At the r2SCAN level, rhombohedral In<sub>2</sub>LaRbCl<sub>6</sub> [R3] (biaxially strained by +0.8% in the (10-10) plane) shows an energy difference ΔE with respect to the unstrained lattice of 0.043 meV/atom and a ⟨σ<sub>∥</sub>⟩ (tension positive) of 0.026 GPa.
At the PET-MAD-S 1.6 (machine-learned potential) level, orthorhombic ordered Mg<sub>0.75</sub>Zn<sub>0.25</sub>O [Cmmm] (biaxially strained by +3.6% in the (001) plane) shows an energy difference ΔE with respect to the unstrained lattice of 26.16 meV/atom and a ⟨σ<sub>∥</sub>⟩ (tension positive) of 11.74 GPa.
At the r2SCAN level, rhombohedral AlBP<sub>2</sub> [R3m] (+3.6% [1-100]/[0001] shear strain) shows an energy difference ΔE with respect to the unstrained lattice of 4.350 meV/atom and a shear stress τ of 2.393 GPa.
At the r2SCAN+rVV10 level, rhombohedral GeBi<sub>2</sub>Te<sub>4</sub> [R-3m] (uniaxially strained by -1.2% along [1-100]) shows an energy difference ΔE with respect to the unstrained lattice of 0.879 meV/atom and a uniaxial stress (+ tensile, − compressive) of -0.709 GPa.
According to PBEsol, 2H-gallium monoarsenide (biaxially strained by -1.5% in the (11-20) plane) has an energy difference ΔE with respect to the unstrained lattice of 4.938 meV/atom and a ⟨σ<sub>∥</sub>⟩ (tension positive) of -2.288 GPa.
According to SevenNet-l3i5 (machine-learned potential), rhombohedral NiPt [R-3m] (+1% (11-20) biaxial strain, out-of-plane dimension fixed) has an energy difference ΔE with respect to the unstrained lattice of 4.407 meV/atom and a ⟨σ<sub>∥</sub>⟩ (tension positive) of 5.038 GPa.
According to MS1, Cd2SSe [R3m] (-1.5% biaxial strain in the (0001) plane) has an energy difference ΔE with respect to the unstrained lattice of 3.993 meV/atom and a ⟨σ<sub>∥</sub>⟩ (tension positive) of -1.403 GPa.
According to HSE06+D3(BJ), laitakarite (Bi<sub>4</sub>Se<sub>3</sub>) (uniaxially strained by -4.5% along [1-100]) has an energy difference ΔE with respect to the unstrained lattice of 9.664 meV/atom and a uniaxial stress (+ tensile, − compressive) of -2.229 GPa.
According to SevenNet-0 (machine-learned potential), In3AlSe6 [R3] (-0.75% biaxial strain in the (0001) plane) has an energy difference ΔE with respect to the unstrained lattice of 0.671 meV/atom and a ⟨σ<sub>∥</sub>⟩ (tension positive) of -0.593 GPa.
At the SevenNet-0 (machine-learned potential) level, Pd3Cu5 [Cmmm] (+0.8% uniaxial strain along [001]) shows an energy difference ΔE with respect to the unstrained lattice of 0.214 meV/atom and a uniaxial stress (+ tensile, − compressive) of 0.643 GPa.
At the r2SCAN level, tetragonal GaCd<sub>2</sub>AgTe<sub>4</sub> [I-42m] (biaxially strained by +0.5% in the (001) plane) shows an energy difference ΔE with respect to the unstrained lattice of 0.218 meV/atom and a ⟨σ<sub>∥</sub>⟩ (tension positive) of 0.209 GPa.
At the r2SCAN+SOC level, In3Al2PSb4 [R3m] (+2% biaxial strain in the (0001) plane) shows an energy difference ΔE with respect to the unstrained lattice of 8.102 meV/atom and a ⟨σ<sub>∥</sub>⟩ (tension positive) of 2.037 GPa.
At the SCAN+rVV10 level, orthorhombic barium aluminum oxide [Ama2] (+2% (001) biaxial strain, out-of-plane dimension fixed) shows an energy difference ΔE with respect to the unstrained lattice of 8.184 meV/atom and a ⟨σ<sub>∥</sub>⟩ (tension positive) of 4.543 GPa.
At the PBEsol level, SnSiGe2 [P-4m2] (-1.5% biaxial strain in the (001) plane) shows an energy difference ΔE with respect to the unstrained lattice of 4.124 meV/atom and a ⟨σ<sub>∥</sub>⟩ (tension positive) of -1.770 GPa.
According to PET-OMat-S (machine-learned potential), spinel trisilicon tetranitride (+4.5% strain along [111], no Poisson relaxation) has an energy difference ΔE with respect to the unstrained lattice of 35.97 meV/atom and a uniaxial stress (+ tensile, − compressive) of 29.14 GPa.
According to r2SCAN, InGa2P2Sb [Imm2] (-0.75% uniaxial strain along [010]) has an energy difference ΔE with respect to the unstrained lattice of 0.464 meV/atom and a uniaxial stress (+ tensile, − compressive) of -0.808 GPa.
At the MACE-MPA-0 (machine-learned potential) level, orthorhombic InRbSe [Cmcm] (uniaxially strained by +2% along [010]) shows an energy difference ΔE with respect to the unstrained lattice of 1.256 meV/atom and a uniaxial stress (+ tensile, − compressive) of 0.560 GPa.
At the rVV10 level, triclinic ordered SnS<sub>1.5</sub>Se<sub>0.5</sub> [P-1] (biaxially strained by -0.8% in the (100) plane) shows an energy difference ΔE with respect to the unstrained lattice of 1.258 meV/atom and a ⟨σ<sub>∥</sub>⟩ (tension positive) of -1.020 GPa.
At the PET-OMat-S (machine-learned potential) level, trigonal Si<sub>2</sub>CGe [P3m1] (+2.4% (0001) biaxial strain, out-of-plane dimension fixed) shows an energy difference ΔE with respect to the unstrained lattice of 10.60 meV/atom and a ⟨σ<sub>∥</sub>⟩ (tension positive) of 4.391 GPa.
According to spline MEAM (force field), wolfram (uniaxially strained by +2.25% along [110]) has an energy difference ΔE with respect to the unstrained lattice of 10.06 meV/atom and a uniaxial stress (+ tensile, − compressive) of 8.692 GPa.
According to PET-OMat-S (machine-learned potential), monoclinic copper germanium sulphide (biaxially strained by +1.5% in the (001) plane) has an energy difference ΔE with respect to the unstrained lattice of 3.813 meV/atom and a ⟨σ<sub>∥</sub>⟩ (tension positive) of 2.122 GPa.
At the WC level, tetragonal ordered Cs<sub>0.5</sub>Na<sub>0.5</sub>MgSb<sub>0.25</sub>As<sub>0.75</sub> [I4mm] (-3.6% (001) biaxial strain, out-of-plane dimension fixed) shows an energy difference ΔE with respect to the unstrained lattice of 17.76 meV/atom and a ⟨σ<sub>∥</sub>⟩ (tension positive) of -2.871 GPa.
At the SevenNet-l3i5 (machine-learned potential) level, In5AlP4Sb2 [P3m1] (+1.5% uniaxial strain along [1-100]) shows an energy difference ΔE with respect to the unstrained lattice of 1.220 meV/atom and a uniaxial stress (+ tensile, − compressive) of 0.921 GPa.
At the r2SCAN level, rhombohedral ordered Hg<sub>0.2</sub>Cd<sub>0.8</sub>S<sub>0.2</sub>Te<sub>0.8</sub> [R3m] (biaxially strained by +0.8% in the (0001) plane) shows an energy difference ΔE with respect to the unstrained lattice of 0.991 meV/atom and a ⟨σ<sub>∥</sub>⟩ (tension positive) of 0.589 GPa.